compound & symmetry & system & theory & remark & result \\
\hline
bare W(110) & - & surface W atom (bonded to 10 W, and to O and C of the adsorbate; 0.1 Å above the adsorbate-free surface's top heavy atom) beside intact adsorbed CO, coverage 0.88 per nm² & r2SCAN+rVV10 & - & shortest bond length W-W 2.73 Å; longest bond length W-W 3.17 Å; bond length W-O (to the adsorbate) 2.20 Å; bond length W-C (to the adsorbate) 2.21 Å \\
polar o-ZrO2 co-doped on the cation sublattice with Al (12.5%) and Ta (12.5%) & - & stress-free, one SQS (Zr24Al4Ta4O64), homogeneous switching, polar layers become spacers and spacers become polar & HSE06 on r2SCAN+rVV10 geometries & not checked against measurements; may be too low, as this method's own top may lie elsewhere & switching barrier 0.8 meV per formula unit \\
reactant complex of the gas-phase reaction Ti(N(CH3)2)4 + Si(OH)(NH2)3 → Ti(OSi(NH2)3)(N(CH3)2)3 + HN(CH3)2 & - & singlet; second reactant: a molecular model of a silanol on nitride; surface modeled: silicon nitride & ωB97X-D3(BJ) & - & H-N distance (bond that the reaction forms) 1.90 Å; H-N Mayer bond order (bond that the reaction forms) 0.06 \\
otherwise clean Si(001)-2×1 with one Ge atom in the nearest like top site not bonded to the site & - & reaction SiH2Cl* → SiH2* + Cl* (decomposition of an adsorbed fragment; the group's Cl moves to a surface Si atom that is three or more bonds from its site, and its Si atom bonds to a surface Si atom that is two bonds from its site) at the two atoms of one dimer (Si-SiH2Cl and Si-Cl), 2.36 nm² supercell & transition-state theory on rev-vdW-DF2//r2SCAN+rVV10 & r2SCAN+rVV10 missed its lab check on barriers; the path was followed in a higher electronic state & log10 of the rate constant of crossing the barrier in s⁻¹ (400 °C) 7.2; log10 of the rate constant of crossing the barrier in s⁻¹ (600 °C) 8.3; log10 of the rate constant of crossing the barrier in s⁻¹ (800 °C) 9.0; log10 of the rate constant of crossing the barrier in s⁻¹ (1000 °C) 9.5 \\
Si(SiH3)2(NH2)-NHSiH3(aq) & - & pre-attack state, target bond denoted by the dash & ωB97M-V/SMD//B3LYP-D4 & - & Si-N Wiberg bond order (bond to the leaving group) 0.79; intrinsic atomic orbital charge on the central Si 0.91 e; intrinsic atomic orbital charge on the leaving N -1.18 e; HOMO energy -9.337 eV; LUMO energy (may be a diffuse state) 0.945 eV \\
amorphous indium gallium oxide with an atomic In:Ga ratio of 3:1 & - & In atom (bonded to 5 O; to 4 O without the defect; 3.37 Å from the defect) at interstitial H (charge -1; as H on metal; nearest metals In at 1.8 Å, In at 1.9 Å, Ga at 3.1 Å, In at 3.2 Å and In at 3.4 Å) & DFT (r2SCAN) & not checked against measurements; a learned potential made the glass; usually not the lowest form at this charge; includes a lasting rearrangement of the glass; without the cell's charged background, about 0.2 eV higher per unit of positive charge; with the core hole its sign may differ & initial-state In 1s binding-energy shift (relative to its element's mean in the defect-free film) 0.32 eV; initial-state In 1s binding-energy shift (relative to the same atom without the defect) -0.22 eV \\
α-cristobalite SiO2(101) with 4.9 Si-CH3 per nm² & - & band of the rock of CH3 bonded to Si (mixed with the motion of the slab's own bonds; 16 modes per cell), 1.6 nm² surface cell & r2SCAN+rVV10 & less sure, as it couples to atoms that were held & share of the named motion in the band 69 % \\
amorphous InGaZnO4 & - & O atom (bonded to 2 Ga and 1 Zn at 1.83 to 2.02 Å), defect-free, melt-quenched sample 4 & DFT (r2SCAN) & such values missed their lab check; a learned potential made the glass & quadrupole coupling C_Q of ¹⁷O 6.09 MHz; field-gradient asymmetry η 0.21 \\
SiMe3Cl adsorbed on chlorinated monoclinic HfO2(-111), with 2.3 terminal Cl and 6.9 bridging Cl per nm² & - & molecular adsorbate, areal density 0.76 nm⁻² & r2SCAN+rVV10 & - & net Bader charge on the adsorbate 0.01 e; vacuum level shift on adsorption -0.41 eV \\
the reactant complex of the gas-phase reaction Si(CH3)3(NHSi(CH3)3) + Si(OH)(OSiH3)3 → Si(CH3)3(OSi(OSiH3)3) + Si(CH3)3(NH2) & - & singlet; second reactant: a molecular model of a lone silanol; surface modeled: silica & PW6B95-D3(BJ)//ωB97X-D3(BJ) & not checked against measurements & enthalpy at 298 K relative to the separated reactants -42.6 kJ/mol \\
diamond cubic Si & Fd-3m & S on Si's site next to interstitial Cl, net spin 0 μB at charge +1 and 1 μB at charge 0 & hybrid DFT (HSE06) & it has rearranged away from the named sites; one vibration describes it poorly; such values missed their lab check & Huang Rhys factor (charge +1, from the geometry of charge 0) 20; effective phonon energy (charge +1, along the +1/0 configuration coordinate) 22 meV; effective phonon energy (charge 0, along the +1/0 configuration coordinate) 12 meV; emission width at 0 K (hole capture at charge 0) 0.05 eV \\
ionizing electron–Al(NCO)2 collision in the gas phase that yields the Al(NCO) cation, a neutral NCO fragment and 2 free electrons & - & - & CCSD(T)//ωB97X-D3(BJ) & not checked against measurements & thermochemical threshold energy at 0 K 12.34 eV \\
2H-molybdenum disulfide & P63/mmc, No. 194 & C_S–C_S center, 2H polytype, at the measured lattice, charge 0, atom: Mo with 2 C at 2.02 to 2.03 Å and 4 S at 2.40 Å, 2.0 Å from the defect & DFT (r2SCAN) & - & Bader charge of Mo (ground state) 1.39 e; change in the Bader charge of Mo (from the perfect crystal) 0.13 e \\
β-silicon nitride & - & C_Si–C_Si center, charge -1, spin 1/2, about C1 symmetry, nucleus: N with 1 C at 1.47 Å and 2 Si at 1.76 to 1.78 Å, 1.47 Å from the atom with the most spin & hybrid DFT (HSE06) & this charge is never the stable one & principal ¹⁴N hyperfine value (smallest in size) 1.76 MHz; principal ¹⁴N hyperfine value (middle in size) -4.97 MHz; principal ¹⁴N hyperfine value (largest in size) -5.25 MHz; core-polarization part of the isotropic ¹⁴N hyperfine coupling -1.19 MHz \\
Σ33 (714)[11-2] symmetric tilt grain boundary in rock-salt TiN & - & - & DFT-PBEsol & not checked against measurements & work of separation 2.81 J/m² \\
the gas-phase dissociative ionization e⁻ + OCH3 → HCHO⁺ + H + 2 e⁻ & - & parent molecule: methoxy radical & r2SCAN-D4//ωB97X-D3(BJ) & not checked against measurements & thermochemical threshold energy at 0 K 11.71 eV \\